r2SCAN run on cubic LuScNi2 (Fm-3m) finished: density = 8.45 g/cm³, energy above competing phases = 29 meV/atom, cohesive energy = 4.85 eV/atom, states at Fermi level = 0.63 per eV per atom